DFT results

Calculations on Co2NiGa (Cmcm, No. 63) with r2SCAN + SOC yield a magnetic anisotropy constant of 0.55 MJ/m³ and a magnetic anisotropy energy of 0.078 meV per magnetic atom.

Calculations on Sc2Fe2B2C (C2/m, No. 12) with r2SCAN + SOC yield a magnetic anisotropy constant of 0.029 MJ/m³ and a magnetic anisotropy energy of 0.0073 meV per magnetic atom.

Calculations on Y2ScNi9 (R-3m, No. 166) with r2SCAN + SOC yield a magnetic anisotropy constant of -0.30 MJ/m³ and a magnetic anisotropy energy of -0.039 meV per magnetic atom.

With r2SCAN + SOC, we obtain for LaCo4Ga8 (I4/mmm, No. 139) a magnetic anisotropy constant of -0.036 MJ/m³ and a magnetic anisotropy energy of -0.011 meV per magnetic atom.

With r2SCAN + SOC, we obtain for MnIn4SnS8 (R3m, No. 160) a magnetic anisotropy constant of -0.0082 MJ/m³ and a magnetic anisotropy energy of -0.017 meV per magnetic atom.

With r2SCAN + SOC, we obtain for TaFe2Ir (P4/mmm, No. 123) a magnetic anisotropy constant of -15.3 MJ/m³ and a magnetic anisotropy energy of -2.6 meV per magnetic atom.

Calculations on ZrFeSn (P-62m, No. 189) with r2SCAN + SOC yield a magnetic anisotropy constant of 0.053 MJ/m³ and a magnetic anisotropy energy of 0.018 meV per magnetic atom.

Calculations on Co2Rh2Pt (C2/m, No. 12) with r2SCAN + SOC yield a magnetic anisotropy constant of 7.00 MJ/m³, a magnetic anisotropy energy of 1.4 meV per magnetic atom, a magnetic anisotropy field of 16 T, a magnetic hardness parameter of 2.74 and a bound on the energy product of 234 kJ/m³.

With r2SCAN + SOC, we obtain for ZrVSn (P4/nmm, No. 129) a magnetic anisotropy constant of 0.27 MJ/m³.

With r2SCAN + SOC, we obtain for Ni9Al2Te (P4/mmm, No. 123) a magnetic anisotropy constant of 0.058 MJ/m³ and a magnetic anisotropy energy of 0.0063 meV per magnetic atom.

Calculations on TiCr2B4 (Immm) with r2SCAN + SOC yield a magnetic anisotropy constant of 0.12 MJ/m³ and a magnetic anisotropy energy of 0.022 meV per magnetic atom.

With r2SCAN + SOC, we obtain for FeCoGa2 (P4/mmm, No. 123) a magnetic anisotropy constant of 0.32 MJ/m³ and a magnetic anisotropy energy of 0.095 meV per magnetic atom.

Calculations on WFe3 (Immm, No. 71) with r2SCAN + SOC yield a magnetic anisotropy constant of 1.25 MJ/m³, a magnetic anisotropy energy of 0.13 meV per magnetic atom, a magnetic anisotropy field of 2.2 T, a magnetic hardness parameter of 0.87 and a bound on the energy product of 410 kJ/m³.

Calculations on YMgFe (Cmcm) with r2SCAN + SOC yield a magnetic anisotropy constant of 0.21 MJ/m³ and a magnetic anisotropy energy of 0.088 meV per magnetic atom.

Calculations on Mg2CoZn (Imm2, No. 44) with r2SCAN + SOC yield a magnetic anisotropy constant of 0.0007 MJ/m³ and a magnetic anisotropy energy of 0.0003 meV per magnetic atom.

With r2SCAN + SOC, we obtain for ScNiRhAu (Pmmm, No. 47) a magnetic anisotropy constant of 0.093 MJ/m³ and a magnetic anisotropy energy of 0.035 meV per magnetic atom.

Calculations on V2Ni3Pd2 (C2/m) with r2SCAN + SOC yield a magnetic anisotropy constant of 0.093 MJ/m³ and a magnetic anisotropy energy of 0.025 meV per magnetic atom.

With r2SCAN + SOC, we obtain for TiFe14Ga (Cmmm, No. 65) a magnetic anisotropy constant of 0.056 MJ/m³ and a magnetic anisotropy energy of 0.0048 meV per magnetic atom.

With r2SCAN + SOC, we obtain for Y2Fe15Co2 (R-3m) a magnetic anisotropy constant of -0.11 MJ/m³ and a magnetic anisotropy energy of -0.011 meV per magnetic atom.

Calculations on La2Mn2Fe15 (R-3m, No. 166) with r2SCAN + SOC yield a magnetic anisotropy constant of 0.13 MJ/m³, a magnetic anisotropy energy of 0.013 meV per magnetic atom, a magnetic anisotropy field of 0.17 T, a magnetic hardness parameter of 0.21 and a bound on the energy product of 230 kJ/m³.

Calculations on C12H12GdNaO12 (C2221) with r2SCAN + SOC yield a magnetic anisotropy constant of 0.015 MJ/m³ and a magnetic anisotropy energy of 0.036 meV per magnetic atom.

With r2SCAN + SOC, we obtain for ScFeRu (Imma, No. 74) a magnetic anisotropy constant of 1.22 MJ/m³, a magnetic anisotropy energy of 0.36 meV per magnetic atom, a magnetic anisotropy field of 4.9 T, a magnetic hardness parameter of 1.97 and a bound on the energy product of 79 kJ/m³.

Calculations on SrCrSeO6 (C2) with r2SCAN + SOC yield a magnetic anisotropy constant of 0.027 MJ/m³ and a magnetic anisotropy energy of 0.019 meV per magnetic atom.

With r2SCAN + SOC, we obtain for Sc3Co2IrSn3 (P-62m) a magnetic anisotropy constant of -0.34 MJ/m³ and a magnetic anisotropy energy of -0.17 meV per magnetic atom.

Calculations on TiV2Ga (P42/mmc) with r2SCAN + SOC yield a magnetic anisotropy constant of -0.011 MJ/m³ and a magnetic anisotropy energy of -0.0020 meV per magnetic atom.

Calculations on TlGd(SeO4)2 (P-3m1, No. 164) with r2SCAN + SOC yield a magnetic anisotropy constant of -0.071 MJ/m³ and a magnetic anisotropy energy of -0.099 meV per magnetic atom.

With r2SCAN + SOC, we obtain for YCo6Si4 (P-6m2, No. 187) a magnetic anisotropy constant of -0.15 MJ/m³ and a magnetic anisotropy energy of -0.042 meV per magnetic atom.

With r2SCAN + SOC, we obtain for V7Ru5 (Cmmm) a magnetic anisotropy constant of 0.061 MJ/m³ and a magnetic anisotropy energy of 0.0087 meV per magnetic atom.

Calculations on HfFe4Al8 (I4/mmm, No. 139) with r2SCAN + SOC yield a magnetic anisotropy constant of -0.15 MJ/m³ and a magnetic anisotropy energy of -0.043 meV per magnetic atom.

With r2SCAN + SOC, we obtain for Mg5VO6 (C2/m, No. 12) a magnetic anisotropy constant of 0.011 MJ/m³ and a magnetic anisotropy energy of 0.0076 meV per magnetic atom.

Calculations on Pd4Pt (R-3m, No. 166) with r2SCAN + SOC yield a magnetic anisotropy constant of 3.11 MJ/m³, a magnetic anisotropy energy of 0.29 meV per magnetic atom, a magnetic anisotropy field of 27 T, a magnetic hardness parameter of 6.88 and a bound on the energy product of 16 kJ/m³.

With r2SCAN + SOC, we obtain for Fe4Co (Fmmm, No. 69) a magnetic anisotropy constant of 0.015 MJ/m³ and a magnetic anisotropy energy of 0.0011 meV per magnetic atom.